GaN(0001), with three Cl for every four top Ga atoms, etch step *GaCl + HF(g) → *GaCl-F + H (on 1 N) (HF splitting its H-F bond), at a site where one Ga atom starts bonded to N at 1.94, N at 1.95, N at 1.97, Cl at 2.17 Å, 1.05 nm² cell; HSE06-D3(BJ)//r2SCAN+rVV10 (remark: not checked against measurements; a barrierless path may exist; a higher saddle may lie on the way; the polar slab has an unscreened field; the saddle covers only a later part of the step; the saddle covers only part of the step); energy barrier for the back reaction 0.56 eV
Ge(111), with one H on each top Ge atom, etch step (*Ge)2GeI2 → the surface without it + GeI2(g) (GeI2 leaving; once the site has reacted with 1 HI), 1.25 nm² cell; RPBE//r2SCAN+rVV10 (remark: r2SCAN+rVV10 missed its lab check on barriers; the product is barely a minimum; the saddle may be that of another motion); energy barrier of the back reaction from the adsorbed products -0.01 eV
α-cristobalite SiO2(101) surface with 4.9 single silanol groups/nm², reaction O-Ga(NMe2)2* + NH3 → O-Ga(NH2)(NMe2)* + HNMe2 (co-reactant's ligand exchange; following O-H* + Ga(NMe2)3 → O-Ga(NMe2)2* + HNMe2; the grafted Ga is bonded to one O and one OH of the surface), 1.63 nm² cell; HSE06-D3(BJ)//r2SCAN+rVV10 (remark: r2SCAN+rVV10 missed its lab check on barriers; a barrierless path may exist; a higher saddle may lie on the way; the saddle covers only a later part of the step; the saddle covers only part of the step); back-reaction barrier from the surface-bound products 0.19 eV
interfacial Ge dangling bond (Si₂Ge back-bonds) at SiO2 on unstrained Si0.75Ge0.25(001), 0.9 Å into the Si0.75Ge0.25 from interface 1, total charge 0, reaction: Ge-H → bare Ge + H in a nearby bond; DFT-HSE06 (remark: one path at one site in one model; more than one step, with one saddle converged; the products have a lower arrangement; this method missed its lab check); barrier height for the reverse reaction 0.27 eV
β-Si3N4(0001) surface with 6.0 NH2 groups and 6.0 NH groups per nm², etch step (*N)2(*NH)Ti(NH2) + HF(g) → (*N)2(*NH)TiF + NH3(g) (HF replacing NH2; Ti in place of the reacting Si atom), 1.50 nm² cell; HSE06-D3(BJ)//r2SCAN+rVV10 with a CCSD(T) cluster correction (remark: r2SCAN+rVV10 missed its lab check on barriers; a higher saddle may lie on the way; the saddle covers only a later part of the step; the saddle covers only part of the step); energy barrier for the back reaction from the adsorbed product complex 0.21 eV